{"formula": "In2AlAsSb2", "sg": "Imm2", "case": "-4.5% biaxial strain in the (001) plane, other dimensions held", "xc": "B3LYP", "calculated band gap [eV]": 1.12}
{"formula": "WMoSe4", "sg": "P-6m2", "xc": "GFN1-xTB (tight binding)", "remark": "doubtful: it relaxed to a cell whose proportions differ from the given one's by over 8%", "volume [Å³ per atom]": 19.3}
{"formula": "ZrCdO2Br2", "sg": "No. 99", "xc": "LDA", "electron effective mass [electron masses]": 0.39}
{"formula": "Ga3In3Sc2O12", "sg": "No. 146", "xc": "PBEsol", "formation energy [eV per atom]": -2.23}
{"formula": "Al3GaN4", "sg": "Pm-3m", "case": "+2.25% biaxial strain in the (001) plane", "xc": "LAK", "energy relative to the unstrained cell [meV/atom]": 11.18, "mean in-plane stress, positive in tension [GPa]": 9.629}
{"formula": "NiPdCo5", "sg": "No. 8", "case": "(001) in-plane biaxial strain of -1%", "xc": "MACE-MPA-0 (machine-learned potential)", "volume [Å³ per atom]": 11.6}
{"formula": "Mn3SrCs4F12", "sg": "No. 166", "xc": "r2SCAN", "magnetic moment [μB per atom]": 0.25}
{"formula": "Sn4S5Se3", "sg": "R3m", "case": "-0.75% uniaxial strain along [1-100]", "xc": "PET-OMAD-S (machine-learned potential)", "energy relative to the unstrained cell [meV/atom]": 0.261, "uniaxial stress, positive in tension [GPa]": -0.495}